Computed values

TM gives MgCd$_2$HgS$_4$ (P3m1) a ΔH$_f$ of -0.7 eV/atom.

PBEsol+DMFT predicts that L12 Ni$_3$Ge has a largest persistent d-electron local moment in the paramagnet of 0.085 μB, a maximum instantaneous local moment of a d shell of 1.005 μB and a quasiparticle mass renormalization of 1.554.

AM05 predicts that Na$_3$GaI$_4$ (I4/mmm) has a cell volume per atom of 35 Å3/atom.

DFT-r2SCAN predicts that HfAuSi$_2$ (P4/nmm) has a ΔH$_f$ of -0.3 eV/atom.

PET-MAD-S 1.6 (machine-learned potential) gives B7As3Sb4 (R3) a bulk elastic modulus of 116 GPa.

vdW-DF gives GeSnSeTe (P6$_3$mc) an average electron effective mass of 0.30 m_0.

DFT-r2SCAN predicts that Al$_5$Sb$_3$Te$_3$ (Pmm2) (biaxial ε$_∥$ = +1%, (001) plane) has a strain energy E$_s$ of 1.361 meV per atom and a half-trace of the in-plane stress tensor (compression negative) of 0.692 GPa.

DFT-PBEsol gives Ir4Pt5 (I4/mmm) (on the lattice of Co4Pt5) a mean distance to the closest neighbouring atom of 2.630 Å and an average Ir-site bond length (12 nearest neighbors) of 2.650 Å.

MACE-MPA-0 (machine-learned potential) gives GeCO$_4$ (I-4) a second-order elastic constant C$_{44}$ of 31.70 GPa, a VRH Poisson's ratio of 0.252, a longitudinal wave velocity of the polycrystalline aggregate of 4.821 km/s, an isotropic aggregate V$_S$ of 2.777 km/s and a θ$_D$^el of 403.7 K.

DFT-r2SCAN gives Cs$_3$AuGe$_4$ (Pmmn) (biaxial ε$_∥$ = +2.4%, (001) plane) a strain energy E$_s$ of 3.486 meV per atom and a half-trace of the in-plane stress tensor (compression negative) of 0.719 GPa.

GW (G0W0@PBEsol) predicts that rutile SnO$_2$ has a theoretical smallest valence-to-conduction band gap at the same k-point of 2.427 eV. Experimentally, it has a band gap of 3.54 eV.

DFT-PBEsol gives Ag$_3$Au$_3$O$_4$ (R-3m) (under uniaxial strain of +3.6% in the [0001] direction, other dimensions fixed) an average DOS within approximately ±0.2 eV of the Fermi level of 0.714 states/eV per atom, a strain energy E$_s$ of 4.127 meV per atom and a tension-positive uniaxial stress of 2.449 GPa.

DFT-PBEsol gives Fe$_2$CoPt$_2$Ni$_3$ (Pmmm) (uniaxial strain ∥ [100]: -2.25%) a unit cell dimension a of 3.521 Å, a lattice constant b of 3.692 Å, a c-axis lattice parameter of 7.299 Å, a mass per unit volume of 12.90 g/cm^3, a mean distance to the closest neighbouring atom of 2.533 Å and a minimum first-shell coordination distance d$_{min}$ of Pt of 2.534 Å.

rev-vdW-DF2 predicts that SnGeSSe (Pm) (+1.5% shear deformation between [100] and [001]) has an average electron effective mass of 0.25 m_0.

r2SCAN+SOC gives cubic perovskite SrTaO$_3$ (+4.5% (110) biaxial strain, out-of-plane dimension fixed) an average DOS within approximately ±0.2 eV of the Fermi level of 0.259 states/eV per atom, a strain energy E$_s$ of 66.08 meV per atom and a half-trace of the in-plane stress tensor (compression negative) of 16.22 GPa.

DFT-r2SCAN predicts that LiBi (P6$_3$/mmc) has a mass per unit volume of 7.752 g/cm^3, a mean distance to the closest neighbouring atom of 2.795 Å, a unit cell dimension a of 4.458 Å, a c-axis lattice parameter of 5.374 Å and a shortest interatomic distance involving Bi of 2.903 Å. In experiments on LiBi (tetragonal, P4/mmm), the density is 7.43 g/cm³ (X-ray).